We ran r2SCAN+rVV10 on the reaction SiMe3Cl → SiMe3* + Cl* (dissociative adsorption) on TiN(100) clean surface (1.16 nm² cell) (remark: this method missed its lab check on barriers; its electronic state is in doubt) and found that its ΔE‡ (from the adsorbed state) is 0.86 eV, its energy of the transition state above the separated reactants is 0.16 eV, its reverse activation energy is 1.14 eV and its maximum uphill energy along the reaction pathway, from any state to any later one is 0.86 eV.
We ran HSE06-D3(BJ)//r2SCAN+rVV10 on the reaction Ge (adatom) + Si (top layer) → Ge (top layer) + Si (adatom) (an adatom's exchange into the top layer) on clean Si(001)-2×1, strained by −3.0% in its plane (2.22 nm² cell) (remark: not checked against measurements; a spin crossing wasn't calculated; a structure isn't fully relaxed; its electronic state is in doubt) and found that its forward activation energy is 1.42 eV and its reverse activation energy is 1.11 eV.
We ran rev-vdW-DF2//r2SCAN+rVV10 on the reaction C6H11* + H2O → C6H12O + H* at a full inhibitor layer of 3-hexyne (bound by hexyne + H* → C6H11*; 3.0 per nm²) on hydroxylated (-111) surface of monoclinic ZrO2, with 4.5 bridging OH groups per nm² (1.33 nm² cell) (remark: r2SCAN+rVV10 missed its lab check on layers' densities and losses; a higher saddle may lie on the way) and found that its barrier height measured from the adsorbed state is 2.63 eV and its saddle-point energy relative to the isolated reactants is 1.52 eV.
We ran rev-vdW-DF2//r2SCAN+rVV10 on the etch step *IrF4 + *F → IrF5(g) (the Ir is an adatom, and takes F from the terrace) on Ir(111) with 8.8 F per nm² on its terrace (1.02 nm² cell) (remark: not checked against measurements; its electronic state is in doubt) and found that its activation barrier relative to the initial state is 0.67 eV and its reverse activation barrier relative to the adsorbed products is 0.18 eV.
We ran r2SCAN+rVV10 on the reaction O-H* + Si2Cl6 → O-Si(SiCl3)Cl2* + HCl (first ligand exchange; SiCl3 = trichlorosilyl) on amorphous InGaZnO4 with 6.9×10¹⁴ OH/cm² (1.16 nm² cell) (remark: this method missed its lab check on barriers; a barrierless path may exist; a more strongly bound state lies off this path; one patch of a glass that a learned potential made) and found that its ΔE‡ (from the adsorbed state) is 0.40 eV and its overall kinetic barrier for reaction and desorption (largest cumulative climb between any state and a later one) is 0.51 eV.
When the reaction C2H3O2* → CH3* + CO2 at a full inhibitor layer of acetic acid (bound by AcOH → C2H3O2* + ½ H2; 7.6 per nm²) on clean Ru(0001) surface (1.57 nm² cell) is calculated with RPBE//r2SCAN+rVV10 (remark: r2SCAN+rVV10 missed its lab check on layers' densities and losses; other bonds change too), the barrier height is 3.78 eV and the reaction energy to the separated products is 0.10 eV.
When the reaction Si-H* + SiMe3(NEt2) → Si-SiMe3* + HNEt2 (ligand exchange on a hydrogen-ended surface) on H-covered Si(100)-(2×1) at 1 ML (one H per dimer atom) (1.18 nm² cell) is calculated with rev-vdW-DF2//r2SCAN+rVV10 (remark: not checked against measurements), the ΔE‡ (from the adsorbed state) is 1.17 eV, the energy of the transition state above the separated reactants is 0.62 eV, the E_a,rev (from adsorbed products) is 0.95 eV and the overall kinetic barrier for reaction and desorption (largest cumulative climb between any state and a later one) is 1.17 eV.
When the reaction O-H* + Ru(EtCp)(dmpd) → O-Ru(EtCp)* + Hdmpd (Ru(EtCp)(dmpd) = (2,4-dimethylpentadienyl)(ethylcyclopentadienyl)ruthenium) on OH- and NH-terminated β-Si3N4(0001) (6.0 OH/nm², 6.0 NH/nm²) (1.50 nm² cell) is calculated with rev-vdW-DF2//r2SCAN+rVV10 (remark: r2SCAN+rVV10 missed its lab check on barriers; the slab has a lower form), the barrier height measured from the adsorbed state is 1.02 eV and the saddle-point energy relative to the isolated reactants is 0.15 eV.